Relaxed structures from a DFT study of Zn on Ge's site at the perfect screw dislocation in Ge (Fd-3m)

They can include metastable forms and reference structures, such as a clean host or a free molecule. Learned potentials proposed many of the starting structures, and made any amorphous part.

The defect in the dipole's cell (Ge575Zn, charge +2), relaxed in r2SCAN:
576
Lattice="21.2816 -19.7002 2.0054 20.7081 19.7002 -2.014 0 0 16.0607" pbc="T T T"
Ge 30.175 10.247 -1.002
Ge 27.842 9.47 -0.773
Ge 13.867 6.907 -0.661
Ge 13.87 9.367 -0.732
Ge 25.53 6.185 -0.564
Ge 16.187 10.209 -0.589
Ge 23.176 10.283 -0.572
Ge 16.182 12.671 -0.557
Ge 25.488 13.591 -0.611
Ge 18.555 6.139 -0.493
Ge 20.87 6.98 -0.483
Ge 20.858 9.442 -0.528
Ge 23.168 12.748 -0.517
Ge 18.497 13.511 -0.479
Ge 18.588 3.679 -0.343
Ge 18.473 15.972 -0.338
Ge 20.778 16.824 -0.316
Ge 20.714 19.281 -0.054
Ge 14.189 -0.47 0.05
Ge 16.447 0.381 -0.032
Ge 40.8 0.403 0
Ge 5.837 0.472 0.087
Ge 25.761 -3.666 0.409
Ge 14.114 -2.935 0.378
Ge 30.151 0.459 0.358
Ge 5.715 2.923 0.38
Ge 36.075 3.65 0.407
Ge 28.075 -2.815 0.543
Ge 33.788 2.753 0.559
Ge 8.046 3.675 0.633
Ge 11.834 -3.873 0.672
Ge 8.046 6.155 0.736
Ge 11.826 -6.294 0.751
Ge 30.466 -6.964 0.864
Ge 31.355 6.963 0.879
Ge 10.361 9.423 1.007
Ge 31.36 9.427 0.958
Ge 9.473 -6.989 1.087
Ge 10.361 6.954 1.092
Ge 32.78 -6.157 1.218
Ge 29.005 6.263 1.217
Ge 12.697 10.194 1.233
Ge 32.758 -3.673 1.269
Ge 29.002 3.836 1.283
Ge 26.678 10.288 1.28
Ge 26.676 12.758 1.347
Ge 7.066 -2.772 1.438
Ge 12.753 2.803 1.403
Ge 15.052 6.108 1.393
Ge 17.362 9.403 1.435
Ge 24.352 9.468 1.42
Ge 15.007 13.489 1.437
Ge 15.072 3.645 1.55
Ge 22.044 6.165 1.533
Ge 17.371 6.942 1.489
Ge 24.361 7.004 1.451
Ge 19.679 10.243 1.478
Ge 19.668 12.703 1.524
Ge 21.981 13.546 1.513
Ge 4.753 -3.638 1.564
Ge 35.089 -2.919 1.572
Ge 26.719 2.909 1.587
Ge 10.756 -0.564 1.68
Ge 19.763 2.856 1.699
Ge 22.071 3.702 1.674
Ge 21.951 16.005 1.663
Ge 34.995 -0.458 1.871
Ge 26.635 0.441 1.921
Ge 17.54 -0.451 2.035
Ge 24.376 -0.406 1.998
Ge 2.288 0.44 1.988
Ge 12.972 0.375 1.967
Ge 19.843 0.4 1.982
Ge 37.308 0.375 1.995
Ge 6.977 -0.336 2.118
Ge 20.035 -16.84 2.281
Ge 22.34 -15.985 2.301
Ge 22.239 -3.699 2.305
Ge 17.596 -2.91 2.282
Ge 24.546 -2.851 2.349
Ge 22.32 -13.525 2.442
Ge 19.957 -6.995 2.446
Ge 15.286 -3.752 2.387
Ge 37.257 2.826 2.362
Ge 4.542 3.741 2.391
Ge 17.664 -12.751 2.483
Ge 24.634 -12.685 2.517
Ge 17.654 -10.293 2.538
Ge 19.969 -9.455 2.493
Ge 15.3 -6.211 2.53
Ge 22.271 -6.157 2.456
Ge 15.35 -13.591 2.582
Ge 24.635 -10.222 2.551
Ge 26.959 -6.92 2.62
Ge 10.625 -2.89 2.618
Ge 12.986 -9.498 2.741
Ge 26.951 -9.38 2.69
Ge 12.987 -7.046 2.747
Ge 29.314 -3.643 2.675
Ge 32.556 3.647 2.659
Ge 29.295 -6.119 2.811
Ge 9.202 3.013 2.765
Ge 32.548 6.112 2.817
Ge 9.105 0.603 3.05
Ge 30.078 0.605 2.952
Ge 30.176 10.265 3.019
Ge 33.979 -7.052 3.221
Ge 8.3 -6.129 3.162
Ge 30.2 3.01 3.226
Ge 11.55 6.118 3.169
Ge 8.316 -3.653 3.287
Ge 31.633 -2.888 3.325
Ge 11.554 3.647 3.317
Ge 27.847 7.02 3.279
Ge 13.866 9.396 3.29
Ge 27.845 9.481 3.271
Ge 13.875 6.93 3.361
Ge 16.189 10.216 3.426
Ge 23.173 10.274 3.44
Ge 25.484 13.578 3.392
Ge 18.547 6.13 3.52
Ge 25.528 6.196 3.459
Ge 20.864 6.973 3.529
Ge 20.855 9.435 3.484
Ge 16.178 12.678 3.457
Ge 23.166 12.737 3.495
Ge 18.493 13.517 3.538
Ge 36.27 -3.748 3.575
Ge 3.545 -2.836 3.629
Ge 16.264 2.82 3.616
Ge 25.546 3.734 3.587
Ge 38.58 -2.909 3.689
Ge 23.239 2.889 3.704
Ge 18.577 3.668 3.668
Ge 18.468 15.979 3.68
Ge 20.773 16.827 3.704
Ge 38.542 -0.449 3.945
Ge 27.963 -0.339 3.884
Ge 3.381 -0.391 3.988
Ge 21 -0.423 4.021
Ge 16.31 0.372 3.992
Ge 23.282 0.433 3.991
Ge 33.972 0.372 4.01
Ge 40.839 0.402 3.995
Ge 20.701 19.282 3.994
Ge 13.989 -0.484 4.101
Ge 5.638 0.46 4.066
Ge 23.52 -16.806 4.283
Ge 18.859 -16.026 4.324
Ge 18.764 -3.729 4.306
Ge 21.071 -2.879 4.282
Ge 31.752 -0.566 4.291
Ge 18.79 -6.188 4.447
Ge 25.75 -3.641 4.42
Ge 14.112 -2.934 4.392
Ge 5.713 2.925 4.396
Ge 36.063 3.643 4.431
Ge 18.835 -13.564 4.471
Ge 25.809 -13.5 4.528
Ge 21.15 -12.719 4.46
Ge 21.143 -10.257 4.503
Ge 23.461 -9.417 4.544
Ge 16.475 -7.025 4.526
Ge 23.456 -6.953 4.488
Ge 28.066 -2.781 4.536
Ge 14.168 -12.782 4.632
Ge 16.48 -9.485 4.561
Ge 25.775 -6.111 4.584
Ge 11.779 -3.686 4.649
Ge 33.745 2.798 4.583
Ge 28.129 -12.684 4.7
Ge 14.166 -10.327 4.703
Ge 28.13 -10.225 4.713
Ge 7.992 3.862 4.687
Ge 11.782 -6.166 4.753
Ge 8.002 6.282 4.766
Ge 30.467 -6.981 4.885
Ge 31.357 6.954 4.887
Ge 30.458 -9.444 4.964
Ge 10.364 9.432 5.023
Ge 31.357 9.419 4.969
Ge 9.467 -6.967 5.114
Ge 10.356 6.971 5.1
Ge 32.822 -6.294 5.216
Ge 29.037 6.163 5.246
Ge 32.825 -3.872 5.283
Ge 29.044 3.69 5.339
Ge 12.695 10.208 5.273
Ge 26.66 10.315 5.296
Ge 7.076 -2.814 5.419
Ge 15.051 6.092 5.407
Ge 17.362 9.401 5.449
Ge 24.346 9.47 5.437
Ge 26.659 12.772 5.368
Ge 12.764 2.764 5.451
Ge 22.036 6.169 5.548
Ge 17.371 6.936 5.505
Ge 24.351 7.007 5.47
Ge 19.681 10.241 5.492
Ge 19.672 12.705 5.536
Ge 15.011 13.487 5.462
Ge 21.989 13.549 5.525
Ge 4.759 -3.66 5.565
Ge 35.105 -2.937 5.592
Ge 26.715 2.917 5.603
Ge 15.081 3.624 5.571
Ge 9.071 0.556 5.693
Ge 19.754 2.858 5.711
Ge 22.062 3.709 5.688
Ge 21.962 16.011 5.674
Ge 35.176 -0.472 5.935
Ge 26.814 0.464 5.898
Ge 17.535 -0.455 6.003
Ge 6.858 -0.385 5.982
Ge 24.5 -0.39 6.004
Ge 19.818 0.402 5.974
Ge 37.437 0.373 6.009
Ge 12.853 0.33 6.132
Ge 2.29 0.436 6.058
Ge 20.046 -16.843 6.294
Ge 22.35 -15.993 6.313
Ge 22.25 -3.689 6.324
Ge 17.587 -2.909 6.289
Ge 15.28 -3.755 6.406
Ge 24.562 -2.84 6.374
Ge 37.273 2.818 6.371
Ge 4.54 3.741 6.405
Ge 22.328 -13.532 6.457
Ge 17.657 -12.755 6.502
Ge 24.642 -12.692 6.532
Ge 19.969 -9.454 6.511
Ge 19.961 -6.992 6.465
Ge 15.299 -6.214 6.537
Ge 22.277 -6.151 6.473
Ge 15.34 -13.595 6.606
Ge 17.652 -10.293 6.555
Ge 24.635 -10.231 6.566
Ge 26.952 -6.949 6.629
Ge 9.202 2.881 6.634
Ge 12.979 -9.494 6.727
Ge 26.959 -9.416 6.698
Ge 12.978 -7.034 6.713
Ge 29.27 -3.662 6.668
Ge 32.509 3.634 6.712
Ge 29.275 -6.134 6.82
Ge 10.628 -3.017 6.78
Ge 32.524 6.108 6.837
Ge 31.716 -0.619 6.924
Ge 30.174 10.253 7.031
Ge 10.725 -0.607 7.066
Ge 8.279 -6.124 7.189
Ge 31.623 -3.029 7.212
Ge 11.53 6.113 7.176
Ge 33.975 -7.036 7.287
Ge 8.277 -3.654 7.336
Ge 11.513 3.639 7.3
Ge 27.835 7.034 7.252
Ge 13.871 9.365 7.299
Ge 27.838 9.484 7.26
Ge 30.192 2.883 7.36
Ge 13.868 6.906 7.369
Ge 16.187 10.208 7.441
Ge 25.488 13.592 7.421
Ge 18.556 6.139 7.539
Ge 25.525 6.193 7.468
Ge 20.871 6.98 7.549
Ge 20.858 9.443 7.503
Ge 23.177 10.284 7.459
Ge 16.182 12.671 7.475
Ge 23.169 12.749 7.515
Ge 36.274 -3.754 7.6
Ge 3.566 -2.84 7.635
Ge 16.283 2.828 7.643
Ge 25.542 3.733 7.607
Ge 18.497 13.51 7.552
Ge 38.578 -2.91 7.714
Ge 23.232 2.89 7.712
Ge 18.59 3.68 7.689
Ge 18.473 15.97 7.696
Ge 20.778 16.823 7.714
Ge 33.841 0.308 7.891
Ge 38.532 -0.456 8.008
Ge 3.523 -0.39 8.012
Ge 20.979 -0.421 8.013
Ge 27.844 -0.393 8.017
Ge 16.449 0.382 8.002
Ge 23.279 0.431 7.962
Ge 40.811 0.403 8.032
Ge 20.716 19.279 7.98
Ge 14.19 -0.469 8.082
Ge 5.84 0.472 8.117
Ge 23.516 -16.804 8.31
Ge 18.867 -16.023 8.334
Ge 18.757 -3.724 8.318
Ge 21.064 -2.878 8.294
Ge 30.057 0.558 8.274
Ge 25.754 -3.663 8.439
Ge 14.115 -2.933 8.409
Ge 5.715 2.923 8.41
Ge 36.063 3.616 8.436
Ge 18.84 -13.564 8.484
Ge 21.153 -12.721 8.47
Ge 21.144 -10.261 8.516
Ge 16.465 -7.027 8.542
Ge 23.454 -6.96 8.503
Ge 18.781 -6.186 8.461
Ge 25.811 -13.499 8.553
Ge 16.472 -9.489 8.577
Ge 23.46 -9.422 8.557
Ge 25.773 -6.127 8.597
Ge 28.072 -2.822 8.584
Ge 33.749 2.746 8.568
Ge 14.147 -12.778 8.651
Ge 14.146 -10.308 8.715
Ge 11.834 -3.871 8.704
Ge 8.046 3.675 8.663
Ge 28.123 -12.664 8.765
Ge 28.127 -10.21 8.757
Ge 11.826 -6.291 8.782
Ge 8.045 6.155 8.766
Ge 30.463 -6.97 8.897
Ge 31.355 6.964 8.914
Ge 30.462 -9.437 8.981
Ge 10.359 9.425 9.038
Ge 31.36 9.427 8.989
Ge 9.473 -6.985 9.12
Ge 10.36 6.956 9.122
Ge 32.78 -6.175 9.244
Ge 29 6.273 9.245
Ge 32.771 -3.702 9.339
Ge 28.996 3.852 9.32
Ge 12.695 10.195 9.262
Ge 26.678 10.291 9.316
Ge 12.753 2.805 9.434
Ge 15.052 6.11 9.424
Ge 26.676 12.761 9.381
Ge 7.066 -2.771 9.469
Ge 17.371 6.943 9.519
Ge 24.361 7.008 9.486
Ge 17.361 9.404 9.466
Ge 24.352 9.471 9.452
Ge 19.678 10.243 9.509
Ge 15.006 13.49 9.47
Ge 21.98 13.546 9.544
Ge 4.753 -3.638 9.596
Ge 35.1 -2.937 9.611
Ge 26.716 2.913 9.616
Ge 15.072 3.647 9.581
Ge 22.045 6.167 9.565
Ge 19.667 12.704 9.556
Ge 10.756 -0.563 9.711
Ge 19.765 2.857 9.732
Ge 22.073 3.704 9.709
Ge 21.95 16.006 9.695
Ge 34.984 -0.488 9.928
Ge 26.646 0.447 9.949
Ge 24.384 -0.399 10.024
Ge 2.289 0.438 10.019
Ge 12.971 0.377 9.998
Ge 19.844 0.401 10.019
Ge 37.3 0.367 10.014
Ge 17.541 -0.45 10.07
Ge 6.977 -0.336 10.149
Ge 20.037 -16.841 10.314
Ge 22.341 -15.986 10.332
Ge 22.24 -3.698 10.335
Ge 17.596 -2.909 10.314
Ge 15.287 -3.751 10.418
Ge 24.547 -2.848 10.381
Ge 37.248 2.816 10.398
Ge 4.542 3.74 10.422
Ge 22.321 -13.525 10.474
Ge 17.652 -12.768 10.514
Ge 24.635 -12.687 10.547
Ge 19.964 -9.462 10.523
Ge 19.955 -7 10.476
Ge 22.27 -6.159 10.485
Ge 15.332 -13.613 10.61
Ge 17.646 -10.303 10.568
Ge 24.635 -10.224 10.582
Ge 15.3 -6.21 10.56
Ge 10.625 -2.888 10.649
Ge 26.95 -9.382 10.72
Ge 26.958 -6.923 10.651
Ge 29.32 -3.652 10.711
Ge 32.549 3.623 10.704
Ge 12.986 -9.498 10.772
Ge 12.987 -7.046 10.778
Ge 29.291 -6.124 10.842
Ge 9.202 3.014 10.795
Ge 32.547 6.095 10.845
Ge 30.147 0.563 10.886
Ge 9.105 0.604 11.081
Ge 30.178 10.261 11.052
Ge 8.3 -6.128 11.195
Ge 30.198 2.971 11.235
Ge 11.55 6.121 11.199
Ge 33.977 -7.051 11.256
Ge 8.316 -3.652 11.319
Ge 31.63 -2.881 11.349
Ge 11.553 3.648 11.348
Ge 27.853 7.011 11.318
Ge 13.864 9.401 11.322
Ge 27.848 9.474 11.305
Ge 13.873 6.935 11.391
Ge 25.483 13.578 11.424
Ge 25.53 6.194 11.491
Ge 20.854 9.436 11.516
Ge 16.188 10.218 11.457
Ge 23.172 10.276 11.473
Ge 16.176 12.678 11.491
Ge 23.165 12.739 11.526
Ge 36.266 -3.75 11.626
Ge 16.264 2.821 11.647
Ge 25.554 3.733 11.622
Ge 18.547 6.132 11.551
Ge 20.864 6.973 11.561
Ge 18.491 13.519 11.569
Ge 38.576 -2.909 11.722
Ge 3.544 -2.836 11.661
Ge 23.246 2.888 11.737
Ge 18.577 3.669 11.699
Ge 18.465 15.981 11.713
Ge 20.771 16.827 11.735
Ge 28.01 -0.342 11.884
Ge 38.524 -0.451 11.978
Ge 3.38 -0.39 12.02
Ge 16.309 0.373 12.024
Ge 23.301 0.432 12.027
Ge 40.826 0.4 12.022
Ge 20.692 19.283 12.022
Ge 13.988 -0.484 12.132
Ge 21.013 -0.421 12.054
Ge 33.92 0.323 12.052
Ge 5.637 0.46 12.097
Ge 23.52 -16.807 12.315
Ge 18.766 -3.729 12.337
Ge 21.075 -2.879 12.314
Ge 31.692 -0.597 12.345
Ge 18.852 -16.031 12.354
Ge 25.759 -3.64 12.447
Ge 14.112 -2.934 12.423
Ge 5.713 2.926 12.428
Ge 18.831 -13.569 12.502
Ge 21.147 -12.723 12.489
Ge 21.141 -10.259 12.533
Ge 23.456 -6.953 12.517
Ge 18.79 -6.189 12.477
Ge 36.048 3.63 12.467
Ge 25.808 -13.501 12.558
Ge 16.478 -9.49 12.591
Ge 23.46 -9.419 12.574
Ge 16.475 -7.027 12.555
Ge 25.774 -6.112 12.614
Ge 28.076 -2.785 12.574
Ge 33.735 2.761 12.627
Ge 14.164 -12.792 12.664
Ge 28.129 -12.685 12.731
Ge 14.164 -10.334 12.732
Ge 28.129 -10.226 12.744
Ge 11.778 -3.686 12.679
Ge 7.992 3.862 12.718
Ge 11.782 -6.166 12.784
Ge 8.002 6.284 12.797
Ge 30.464 -6.979 12.919
Ge 31.364 6.937 12.921
Ge 30.456 -9.443 12.995
Ge 31.359 9.408 12.999
Ge 9.468 -6.969 13.145
Ge 10.355 6.972 13.131
Ge 10.363 9.436 13.054
Ge 32.815 -6.287 13.247
Ge 32.803 -3.866 13.325
Ge 29.051 6.127 13.275
Ge 12.692 10.215 13.306
Ge 26.662 10.309 13.328
Ge 29.068 3.643 13.381
Ge 15.05 6.094 13.437
Ge 26.66 12.769 13.399
Ge 7.075 -2.813 13.45
Ge 12.763 2.764 13.481
Ge 17.37 6.937 13.535
Ge 24.353 7.005 13.501
Ge 17.361 9.401 13.479
Ge 24.347 9.468 13.467
Ge 19.68 10.242 13.522
Ge 15.008 13.491 13.493
Ge 4.758 -3.659 13.598
Ge 35.084 -2.926 13.632
Ge 26.727 2.907 13.633
Ge 15.079 3.625 13.601
Ge 22.038 6.168 13.578
Ge 19.671 12.706 13.566
Ge 21.987 13.55 13.556
Ge 9.071 0.556 13.724
Ge 19.757 2.858 13.741
Ge 22.065 3.707 13.718
Ge 21.96 16.013 13.705
Ge 26.873 0.456 13.93
Ge 17.538 -0.455 14.033
Ge 35.123 -0.464 14.02
Ge 6.858 -0.384 14.013
Ge 24.541 -0.392 14.035
Ge 19.823 0.401 14.003
Ge 37.398 0.367 14.037
Ge 2.283 0.436 14.088
Ge 12.851 0.329 14.162
Ge 20.04 -16.845 14.324
Ge 22.346 -15.997 14.342
Ge 17.588 -2.91 14.319
Ge 15.281 -3.756 14.436
Ge 22.256 -3.687 14.353
Ge 24.572 -2.843 14.406
Ge 37.267 2.815 14.406
Ge 4.539 3.741 14.435
Ge 22.324 -13.535 14.486
Ge 17.653 -12.759 14.533
Ge 19.968 -9.455 14.541
Ge 19.962 -6.992 14.495
Ge 22.279 -6.151 14.503
Ge 15.336 -13.606 14.639
Ge 24.639 -12.697 14.562
Ge 17.65 -10.296 14.586
Ge 24.63 -10.236 14.596
Ge 15.299 -6.216 14.566
Ge 26.952 -9.425 14.729
Ge 12.977 -7.037 14.742
Ge 26.946 -6.96 14.658
Ge 29.288 -3.673 14.695
Ge 9.202 2.881 14.666
Ge 12.979 -9.499 14.757
Ge 10.627 -3.017 14.81
Ge 32.507 3.608 14.764
Ge 29.261 -6.141 14.855
Zn 31.707 -0.584 14.9
Ge 32.53 6.088 14.873
Ge 10.723 -0.607 15.096
Ge 8.279 -6.126 15.219
Ge 31.601 -2.949 15.218
Ge 11.529 6.114 15.206
Ge 33.97 -7.025 15.318
Ge 11.513 3.639 15.33
Ge 27.845 7.014 15.279
Ge 8.277 -3.654 15.366
Ge 30.2 2.8 15.414
Ge 36.266 -3.75 15.628
Ge 25.548 3.723 15.636
Ge 38.571 -2.907 15.746
Ge 3.565 -2.839 15.666
Ge 16.282 2.827 15.671
Ge 23.237 2.886 15.741
Ge 38.516 -0.451 16.032
Ge 3.52 -0.389 16.041
Ge 20.988 -0.422 16.039
Ge 33.737 0.32 15.986
Ge 23.295 0.426 15.986
Ge 27.895 -0.368 16.078
Ge 23.513 -16.804 16.34
Ge 18.758 -3.723 16.347
Ge 21.067 -2.878 16.323
Ge 18.861 -16.024 16.363
Ge 18.839 -13.564 16.514
Ge 21.152 -12.721 16.499
Ge 21.143 -10.26 16.547
Ge 23.453 -6.96 16.535
Ge 18.782 -6.186 16.492
Ge 25.81 -13.499 16.583
Ge 16.473 -9.489 16.607
Ge 23.46 -9.423 16.587
Ge 16.465 -7.027 16.571
Ge 25.772 -6.13 16.626
Ge 14.148 -12.78 16.683
Ge 14.147 -10.31 16.745
Ge 28.123 -12.664 16.797
Ge 28.127 -10.208 16.788
Ge 30.462 -9.433 17.014
